Calculated properties

With ωB97M-V/SMD//B3LYP-D4, we obtain for the reaction of HF with the titanium silicate model compound Ti(OH)3-OSi(OH)3 to break the Ti–O bond under aqueous conditions (1 M etchant, 3 more waters treated explicitly, bond from the metal to the incoming group forms first) (remark: this method missed its lab check; the metal has fewer neighbors than in many solids, so may react far more easily than its film; the metal may hold too few waters; ωB97M-V's barriers on metals are below measured ones; forms with a further bridge, which can be much lower, were left out) a gas-phase electronic part of the Gibbs energy barrier at 25 °C of 65.4 kJ/mol, a continuum solvation part of the Gibbs energy barrier at 25 °C of -19.3 kJ/mol, a zero-point part of the Gibbs energy barrier at 25 °C of -5.0 kJ/mol, a thermal enthalpy part of the Gibbs energy barrier at 25 °C of -5.2 kJ/mol and an entropic (-TΔS) part of the Gibbs energy barrier at 25 °C of 9.8 kJ/mol. Calculations on Ge–Ge bond scission in Ge(OH)3-GeH3 (Ge cluster model) by aqueous OH⁻ in the presence of N(CH3)4⁺ (explicit solvation by 3 extra waters, 1 molar etchant in preassociated form, associative channel) with ωB97M-V/SMD//B3LYP-D4 (remark: this method missed its lab check; ωB97M-V's barriers for Ge and SiGe are far above those from measured etch rates) yield a gas-phase electronic part of the Gibbs energy barrier at 25 °C of -132.3 kJ/mol, a continuum solvation part of the Gibbs energy barrier at 25 °C of 143.2 kJ/mol, a zero-point part of the Gibbs energy barrier at 25 °C of -0.7 kJ/mol, a thermal enthalpy part of the Gibbs energy barrier at 25 °C of -2.5 kJ/mol and an entropic (-TΔS) part of the Gibbs energy barrier at 25 °C of 61.5 kJ/mol. Calculations on OH⁻-mediated Sc–O bond scission in the Sc2O3 model cluster ScF2(H2O)-OSc(OH)2(H2O) in water (hydrolysis reaction, 3 additional explicit waters, etchant concentration 1 mol/L) with ωB97M-V/SMD//B3LYP-D4 (remark: this method missed its lab check; the metal has fewer neighbors than in many solids, so may react far more easily than its film; the metal may hold too few waters; ωB97M-V's barriers on metals are below measured ones; forms with a further bridge, which can be much lower, were left out) yield a gas-phase electronic part of the Gibbs energy barrier at 25 °C of 70.5 kJ/mol, a continuum solvation part of the Gibbs energy barrier at 25 °C of -13.2 kJ/mol, a zero-point part of the Gibbs energy barrier at 25 °C of -16.3 kJ/mol, a thermal enthalpy part of the Gibbs energy barrier at 25 °C of 1.7 kJ/mol and an entropic (-TΔS) part of the Gibbs energy barrier at 25 °C of -4.2 kJ/mol. Calculations on the Si(GeH3)2(OH)-GeH3 + OH⁻ + N(CH3)4⁺ reaction (aqueous, Si-Ge cleavage, SiGe cluster model) (explicit solvation by 3 extra waters, 1 molar etchant in preassociated form, associative channel) with ωB97M-V/SMD//B3LYP-D4 (remark: this method missed its lab check; ωB97M-V's barriers for Ge and SiGe are far above those from measured etch rates) yield a gas-phase electronic part of the Gibbs energy barrier at 25 °C of 14.6 kJ/mol, a continuum solvation part of the Gibbs energy barrier at 25 °C of 39.4 kJ/mol, a zero-point part of the Gibbs energy barrier at 25 °C of -3.0 kJ/mol, a thermal enthalpy part of the Gibbs energy barrier at 25 °C of -4.9 kJ/mol and an entropic (-TΔS) part of the Gibbs energy barrier at 25 °C of 10.0 kJ/mol. Calculations on the aqueous cleavage of the In-N bond of In(NH2)2(NH3)-NHIn(NH2)2(NH3) (a cluster model of InN) by H2O2 (keeping its O-O bond) (3 further explicit waters, etchant at 1 mol/L, a path on which the metal first binds the new group) with ωB97M-V/SMD//B3LYP-D4 (remark: this method missed its lab check; the metal has fewer neighbors than in many solids, so may react far more easily than its film; the metal may hold too few waters; ωB97M-V's barriers on metals are below measured ones; forms with a further bridge, which can be much lower, were left out) yield a gas-phase electronic part of the Gibbs energy barrier at 25 °C of 98.5 kJ/mol, a continuum solvation part of the Gibbs energy barrier at 25 °C of -47.8 kJ/mol, a zero-point part of the Gibbs energy barrier at 25 °C of -3.2 kJ/mol, a thermal enthalpy part of the Gibbs energy barrier at 25 °C of 0.6 kJ/mol and an entropic (-TΔS) part of the Gibbs energy barrier at 25 °C of -2.7 kJ/mol. Calculations on acid hydrolysis of the Si–N bond in the silicon nitride cluster model SiF3-NHSi(NH2)3 by H3O⁺ in aqueous solution (associative pathway, 3 additional explicit waters, etchant concentration 1 mol/L) with ωB97M-V/SMD//B3LYP-D4 (remark: this method missed its lab check; ωB97M-V's Si-N barriers are far below those from measured etch rates) yield a gas-phase electronic part of the Gibbs energy barrier at 25 °C of 3.2 kJ/mol, a continuum solvation part of the Gibbs energy barrier at 25 °C of 38.8 kJ/mol, a zero-point part of the Gibbs energy barrier at 25 °C of -11.2 kJ/mol, a thermal enthalpy part of the Gibbs energy barrier at 25 °C of -2.9 kJ/mol and an entropic (-TΔS) part of the Gibbs energy barrier at 25 °C of 5.7 kJ/mol. With ωB97M-V/SMD//B3LYP-D4, we obtain for the aqueous cleavage of the Si-H bond of SiH2(NH2)-H (a cluster model of hydrogen-rich nitride or polysilazane) by F⁻ (3 further explicit waters, etchant at 1 mol/L, associative path) (remark: this method missed its lab check) a gas-phase electronic part of the Gibbs energy barrier at 25 °C of -20.1 kJ/mol, a continuum solvation part of the Gibbs energy barrier at 25 °C of 10.7 kJ/mol, a zero-point part of the Gibbs energy barrier at 25 °C of 18.1 kJ/mol, a thermal enthalpy part of the Gibbs energy barrier at 25 °C of -7.0 kJ/mol and an entropic (-TΔS) part of the Gibbs energy barrier at 25 °C of 62.7 kJ/mol. With ωB97M-V/SMD//B3LYP-D4, we obtain for the aqueous cleavage of the Si-C bond of Si(OH)3-CF3 (a cluster model of a low-k film, as made or after a plasma) by OH⁻ (associative pathway, 3 additional explicit waters, etchant concentration 1 mol/L) (remark: this method missed its lab check) a gas-phase electronic part of the Gibbs energy barrier at 25 °C of 52.2 kJ/mol, a continuum solvation part of the Gibbs energy barrier at 25 °C of -4.1 kJ/mol, a zero-point part of the Gibbs energy barrier at 25 °C of -4.9 kJ/mol, a thermal enthalpy part of the Gibbs energy barrier at 25 °C of -4.6 kJ/mol and an entropic (-TΔS) part of the Gibbs energy barrier at 25 °C of 11.3 kJ/mol. With ωB97M-V/SMD//B3LYP-D4, we obtain for Si–N bond cleavage in SiF3-NHSiH3 (a silicon nitride cluster model) by HF2⁻ with NH4⁺ in aqueous solution (explicit solvation by 3 extra waters, 1 molar etchant in preassociated form, associative channel) (remark: this method missed its lab check; ωB97M-V's Si-N barriers are far below those from measured etch rates) a gas-phase electronic part of the Gibbs energy barrier at 25 °C of 79.2 kJ/mol, a continuum solvation part of the Gibbs energy barrier at 25 °C of -38.1 kJ/mol, a zero-point part of the Gibbs energy barrier at 25 °C of -5.2 kJ/mol, a thermal enthalpy part of the Gibbs energy barrier at 25 °C of 0.6 kJ/mol and an entropic (-TΔS) part of the Gibbs energy barrier at 25 °C of -2.9 kJ/mol. Calculations on Zr–O bond scission in Zr(OH)3-OZr(OH)3, a molecular model of ZrO2, via acidic hydrolysis with H3O⁺ in water (hydrolysis reaction, 3 additional explicit waters, etchant concentration 1 mol/L) with ωB97M-V/SMD//B3LYP-D4 (remark: this method missed its lab check; the metal has fewer neighbors than in many solids, so may react far more easily than its film; the metal may hold too few waters; ωB97M-V's barriers on metals are below measured ones; forms with a further bridge, which can be much lower, were left out) yield a gas-phase electronic part of the Gibbs energy barrier at 25 °C of 39.3 kJ/mol, a continuum solvation part of the Gibbs energy barrier at 25 °C of 13.5 kJ/mol, a zero-point part of the Gibbs energy barrier at 25 °C of -1.7 kJ/mol, a thermal enthalpy part of the Gibbs energy barrier at 25 °C of -3.5 kJ/mol and an entropic (-TΔS) part of the Gibbs energy barrier at 25 °C of 5.9 kJ/mol. With ωB97M-V/SMD//B3LYP-D4, we obtain for Sn–O bond scission in Sn(OH)2F-OSn(OH)3, a molecular model of SnO2, via acidic hydrolysis with H3O⁺ in water (hydrolysis reaction, 3 additional explicit waters, etchant concentration 1 mol/L) (remark: this method missed its lab check; the metal has fewer neighbors than in many solids, so may react far more easily than its film; the metal may hold too few waters; ωB97M-V's barriers on metals are below measured ones; forms with a further bridge, which can be much lower, were left out) a gas-phase electronic part of the Gibbs energy barrier at 25 °C of 69.9 kJ/mol, a continuum solvation part of the Gibbs energy barrier at 25 °C of -22.2 kJ/mol, a zero-point part of the Gibbs energy barrier at 25 °C of 0.8 kJ/mol and an entropic (-TΔS) part of the Gibbs energy barrier at 25 °C of 4.5 kJ/mol. Calculations on aqueous-phase Al–O bond scission by HF + H3O⁺ in the Al2O3 model cluster AlF2(H2O)-OAl(OH)2(H2O) (3 extra explicit H2O, [preassociated etchant] = 1 M, via initial coordination of the entering group to the metal) with ωB97M-V/SMD//B3LYP-D4 (remark: this method missed its lab check; the metal has fewer neighbors than in many solids, so may react far more easily than its film; the metal may hold too few waters; ωB97M-V's barriers on metals are below measured ones; forms with a further bridge, which can be much lower, were left out) yield a gas-phase electronic part of the Gibbs energy barrier at 25 °C of 126.8 kJ/mol, a continuum solvation part of the Gibbs energy barrier at 25 °C of -79.3 kJ/mol, a zero-point part of the Gibbs energy barrier at 25 °C of -2.7 kJ/mol, a thermal enthalpy part of the Gibbs energy barrier at 25 °C of -1.1 kJ/mol and an entropic (-TΔS) part of the Gibbs energy barrier at 25 °C of -0.9 kJ/mol. Calculations on the aqueous cleavage of the Si-O bond of Si(OH)3-OB(OH)3⁻ (a cluster model of borosilicate glass) by two HF (explicit solvation by 3 extra waters, 1 molar etchant in preassociated form, associative channel) with ωB97M-V/SMD//B3LYP-D4 (remark: this method missed its lab check) yield a gas-phase electronic part of the Gibbs energy barrier at 25 °C of 76.4 kJ/mol, a continuum solvation part of the Gibbs energy barrier at 25 °C of -24.3 kJ/mol, a zero-point part of the Gibbs energy barrier at 25 °C of 2.9 kJ/mol, a thermal enthalpy part of the Gibbs energy barrier at 25 °C of -0.6 kJ/mol and an entropic (-TΔS) part of the Gibbs energy barrier at 25 °C of 2.1 kJ/mol. With ωB97M-V/SMD//B3LYP-D4, we obtain for the aqueous cleavage of the B-O bond of B(OH)2-OSi(OH)3 (a cluster model of borosilicate glass) by OH⁻ (6 further explicit waters, etchant at 1 mol/L, associative path) (remark: this method missed its lab check) a gas-phase electronic part of the Gibbs energy barrier at 25 °C of 33.2 kJ/mol, a continuum solvation part of the Gibbs energy barrier at 25 °C of 8.1 kJ/mol, a zero-point part of the Gibbs energy barrier at 25 °C of -1.3 kJ/mol, a thermal enthalpy part of the Gibbs energy barrier at 25 °C of -1.2 kJ/mol and an entropic (-TΔS) part of the Gibbs energy barrier at 25 °C of 2.4 kJ/mol. Calculations on the aqueous-phase oxidation of In(OH)2(H2O)-PH2 (a model cluster for InP) with H2O2 at the In-P bond (+1 explicit H2O, [etchant] = 1 M, multi-step oxidation mechanism) with ωB97M-V/SMD//B3LYP-D4 (remark: this method missed its lab check; probably too high, as this functional overestimates saddles with a long O-O bond; the metal has fewer neighbors than in many solids, so may react far more easily than its film; the metal may hold too few waters; ωB97M-V's barriers on metals are below measured ones) yield a gas-phase electronic part of the Gibbs energy barrier at 25 °C of 201.1 kJ/mol, a continuum solvation part of the Gibbs energy barrier at 25 °C of -50.7 kJ/mol, a zero-point part of the Gibbs energy barrier at 25 °C of -15.9 kJ/mol, a thermal enthalpy part of the Gibbs energy barrier at 25 °C of 9.1 kJ/mol and an entropic (-TΔS) part of the Gibbs energy barrier at 25 °C of -21.4 kJ/mol. With ωB97M-V/SMD//B3LYP-D4, we obtain for the aqueous wet-etch step in which water, with help from NH3, breaks the Si-O bond of the low-k OSG model Si(OSiH3)(CH3)2-OSiH3 (associative pathway, 3 additional explicit waters, etchant concentration 1 mol/L) (remark: this method missed its lab check) a gas-phase electronic part of the Gibbs energy barrier at 25 °C of 7.9 kJ/mol, a continuum solvation part of the Gibbs energy barrier at 25 °C of 1.2 kJ/mol, a zero-point part of the Gibbs energy barrier at 25 °C of 15.5 kJ/mol, a thermal enthalpy part of the Gibbs energy barrier at 25 °C of -5.0 kJ/mol and an entropic (-TΔS) part of the Gibbs energy barrier at 25 °C of 67.8 kJ/mol.